Computed values

Q: What does rev-vdW-DF2//r2SCAN+rVV10 give for the reaction Hf(NEtMe)4 → C12H31HfN4* + H* (by C-H scission; Hf(NEtMe)4 = tetrakis(ethylmethylamido)hafnium) at a full inhibitor layer of ethanol (bound by EtOH → C2H5O* + ½ H2; 5.7 per nm²) on bare ruthenium(0001) (supercell area of 1.57 nm²) (remark: not checked against measurements; an unconfirmed saddle; the inhibitors move aside, over an unknown barrier)?
A: The energy of the transition state with respect to the separated reactants is 1.31 eV, the activation barrier relative to the adsorbed state is 1.91 eV and the shift of the transition-state energy by the inhibitor, inhibited less uninhibited surface, each at its best site is 4.01 eV.

Task: estimate the optB88-vdW//r2SCAN+rVV10 result for the reaction [C6H4N3]* + MoO2Cl2 → Cl* + [C6H4N3]MoO2Cl at a full inhibitor layer of benzotriazole (bound by benzotriazole + OH* → C6H4N3* + H2O; 2.1 per nm²), less one molecule per cell, on non-crystalline SiO2 with 4.1 surface OH groups per square nanometer (supercell area of 1.45 nm²) (remark: not checked against measurements; an unconfirmed saddle; one patch of a glass that a learned potential made; the reference layer relaxed to a lower form; the slab has a lower form).
Answer: energy of the transition state with respect to the separated reactants 0.65 eV and activation barrier relative to the adsorbed state 1.44 eV

Q: What does optB88-vdW//r2SCAN+rVV10 give for the reaction [C5H7O2]* + MoO2Cl2 → Cl* + [C5H7O2]MoO2Cl* at a full inhibitor layer of acetylacetone (enol) (bound by Hacac → C5H7O2* + ½ H2; 2.7 per nm²) on bare tungsten(110) (supercell area of 1.48 nm²) (remark: not checked against measurements; an unconfirmed saddle; the top may be a constrained point on the way into the layer)?
A: The energy of the transition state with respect to the separated reactants is 0.37 eV and the activation barrier relative to the adsorbed state is 1.06 eV.

Q: What does optB88-vdW//r2SCAN+rVV10 give for the reaction HfCp(NMe2)3 → C11H22HfN3* + H* (by C-H scission; HfCp(NMe2)3 = (cyclopentadienyl)tris(dimethylamido)hafnium) at a full inhibitor layer of aniline (bound by aniline → C6H6N* + ½ H2; 5.4 per nm²) on bare copper(111) (supercell area of 1.48 nm²) (remark: not checked against measurements; a surface atom is drawn up, over an unknown barrier; from a constrained structure, not a true saddle)?
A: The energy of the transition state with respect to the separated reactants is 2.26 eV, the activation barrier relative to the adsorbed state is 3.06 eV and the shift of the transition-state energy by the inhibitor, inhibited less uninhibited surface, each at its best site is 2.80 eV.

Q: What does rev-vdW-DF2//r2SCAN+rVV10 give for the reaction [C4H9S]* + MoOF4 → F* + [C4H9S]MoOF3* at a full inhibitor layer of butanethiol (bound by BuSH → C4H9S* + ½ H2; 5.9 per nm²), less one molecule per cell, on bare molybdenum(110) (supercell area of 1.54 nm²) (remark: not checked against measurements; a structure isn't fully relaxed; from a constrained structure, not a true saddle; its electronic state is in doubt; the top may be a constrained point on the way into the layer)?
A: The energy of the transition state with respect to the separated reactants is -1.10 eV.

Task: estimate the rev-vdW-DF2//r2SCAN+rVV10 result for the reaction MoOCl4 → MoOCl3* + Cl* on bare TiN(100) (1.16 nm² cell) (remark: r2SCAN+rVV10 missed its lab check on barriers; other bonds change too).
Answer: energy of the transition state with respect to the separated reactants -4.47 eV

Q: What does ωB97M-V//r2SCAN+rVV10 give for the reaction [C5H7O2]* + Ru(tmm)(CO)3 → [C5H7O2]Ru(tmm)(CO)2* + CO (Ru(tmm)(CO)3 = tricarbonyl(trimethylenemethane)ruthenium) at a full inhibitor layer of acetylacetone (enol) (bound by Hacac + OH* → C5H7O2* + H2O; 3.3 per nm²) on non-crystalline HfO2 with 6.7 surface OH groups per square nanometer (supercell area of 1.19 nm²) (remark: not checked against measurements; one patch of a glass that a learned potential made)?
A: The energy of the transition state with respect to the separated reactants is 1.55 eV, the activation barrier relative to the adsorbed state is 2.16 eV, the energy change of reaction from isolated reactants to adsorbed products is 1.10 eV and the overall reaction energy, separated reactants to separated products is 1.12 eV.

Task: estimate the r2SCAN+rVV10 result for the reaction [C2H2O2]H* + RuO4 → [C2H2O2]ORuO2(OH)* at a full inhibitor layer of acetic acid (bound by AcOH + NH2* → C2H3O2* + NH3; 4.3 per nm²) on amorphous Si3N4 with 4.3 NH2 and 4.3 NH per 100 Å² of surface (supercell area of 1.16 nm²) (remark: not checked against measurements; from a constrained structure, not a true saddle; its edge-sharing tetrahedra may be unusually reactive; one patch of a glass that a learned potential made; the slab has a lower form).
Answer: energy of the transition state with respect to the separated reactants 0.31 eV and activation barrier relative to the adsorbed state 0.98 eV

Task: estimate the r2SCAN+rVV10 result for the reaction O-H* + Mo(NtBu)2(NMe2)2 → O-Mo(NtBu)2(NMe2)* + HNMe2 (Mo(NtBu)2(NMe2)2 = bis(tert-butylimido)bis(dimethylamido)molybdenum) at a full inhibitor layer of ethanol (bound by EtOH + OH* → C2H5O* + H2O; 5.4 per nm²) on non-crystalline Al2O3 with 7.2 surface OH groups per square nanometer (supercell area of 1.11 nm²) (remark: not checked against measurements; a surface atom is drawn up, over an unknown barrier; an unconfirmed saddle; one patch of a glass that a learned potential made; the slab has a lower form).
Answer: energy of the transition state with respect to the separated reactants 1.88 eV and shift of the transition-state energy by the inhibitor, inhibited less uninhibited surface, each at its best site 3.07 eV